Calculated properties

Crystal & Space group & System & Theory & Remark & Result \\
\hline
AlCoNb & Pnma, #62 & - & MACE-MPA-0 (machine-learned potential) & - & formation energy -0.3 eV per atom \\
hexagonal InYO$_3$ & P6$_3$cm, #185 & substitutional molybdenum on the indium site ($\mathrm{Mo_{In}}$), 1 out of 6 & LDA+U & - & net spin moment of the cell 1.001 μB; largest spin moment on one atom 0.813 μB \\
NbSn3S8 & P2/m & sheet, 1 layer & rVV10 & doubtful: the cells may differ in a second way, such as a distortion that only some of them made, so their differences needn't come from the stated change & density of states within about 0.2 eV of the Fermi level 0.193 states/eV per atom \\
V$_2$W$_2$S$_5$Te$_3$ & Pm, #6 & neutral vacant tungsten site ($\mathrm{Va_{W}}$) (4-fold site), 24 atoms/cell & EV93 & - & density of states within about 0.4 eV of the Fermi level 0.531 states/eV per atom \\
AuLa$_4$Br$_5$(010) surface & C2/m, #12 & 8.1 Å thick film & HSE06 & - & work function 2.9 eV \\
Rh$_2$B(010) surface & Pnma, #62 & 5.7 Å thick film & HSE06 & - & density of states within about 0.2 eV of the Fermi level 0.407 states/eV per atom \\
MoSSe & R3m, #160 & freestanding sheet, 1L & r2SCAN+D3(BJ) & doubtful & hole mass (harmonic mean over directions) 3.902 m_e \\
Ti$_5$Zr$_2$HfN$_8$ & R3m, #160 & substitutional carbon on the nitrogen site ($\mathrm{C_{N}}$) (site 3 of 8), 12.5% C doping & LDA & - & density of states within about 0.4 eV of the Fermi level 0.372 states/eV per atom \\
AlGaCa$_6$(100) surface & I4/mmm, #139 & 7.9 Å thick film & r²SCAN & - & theoretical band gap 0.0 eV \\
Sn$_2$Ge$_4$SeTe$_5$ & Pm, #6 & substitutional bismuth on the germanium site ($\mathrm{Bi_{Ge}}$) (next to 6 Te), 1 out of 8 & HSE06 & - & theoretical gap between filled and empty levels 0.000 eV \\
In$_4$Te$_3$S & - & freestanding sheet & r2SCAN+D3(BJ) & doubtful & electron affinity 4.3 eV \\
Y$_4$SiGeTe$_2$ & P2/m, #10 & substitutional bismuth on the tellurium site ($\mathrm{Bi_{Te}}$) (site 1 of 2), 1 out of 8 & TASK & - & density of states within about 0.4 eV of the Fermi level 0.221 states/eV per atom \\
TaNi6Zn & P-6m2 & Au substituting for Zn, 1 in 6 & r2SCAN+SOC & doubtful: it includes the strain energy of another functional's geometry & substitution energy 1.0 eV \\
CaHSBr(11$\bar{2}$0) surface & P6$_3$mc, #186 & 4.3 Å thick film & HSE06 & - & ionization energy 7.7 eV \\
Mg2SeI2 & P-3m1 & sheet, 3 layers & r2SCAN+D3(BJ) & - & electron affinity 3.3 eV \\
AlGa$_4$AsSb$_4$ & R3m, #160 & substitutional cadmium on the aluminum site ($\mathrm{Cd_{Al}}$), 1 out of 4 & LDA & doubtful: it includes the strain energy of another functional's geometry & substitution energy 0.9 eV \\
Ta4CoSi & P4/mcc & - & HSE06 & doubtful: it includes the strain energy of another functional's geometry & formation energy -0.4 eV per atom \\
hexagonal CdLiBO$_3$ & - & - & HSE06 & - & theoretical widest gap near the Fermi level 3.890 eV; theoretical gap between filled and empty levels 3.890 eV \\
CrLaCl$_2$F$_4$ & I4/mmm, #139 & - & r²SCAN & - & volume 23 Å³ per atom \\
ZnAg$_2$Sc & P4mm, #99 & - & r2SCAN+D3(BJ) & - & volume 17 Å³ per atom \\
Ni$_{14}$VGe & P4/mmm, #123 & neutral vacant nickel site ($\mathrm{Va_{Ni}}$) (site 2 of 5), 32-atom supercell, elemental reference states & r²SCAN & doubtful & formation energy 1.2 eV \\
AlCuNiZr(11$\bar{2}$0) surface & P$\bar{6}$m2, #187 & 6.2 Å thick film & HSE06 & - & work function 4.4 eV \\
PtLa$_4$ & I4/m, #87 & neutral hydrogen interstitial defect ($\mathrm{H_{i}}$), 25 atoms/cell & PBEsol & - & density of states within about 0.4 eV of the Fermi level 1.221 states/eV per atom \\
GaInTi$_2$(110) surface & P4/mmm, #123 & 6.1 Å thick film & r2SCAN+D3(BJ) & - & density of states within about 0.2 eV of the Fermi level 1.143 states/eV per atom \\